r2SCAN+rVV10 predicts that HfTi2Rh2NiAl3 [Amm2] has a formation energy from the elements of -0.77 eV per atom.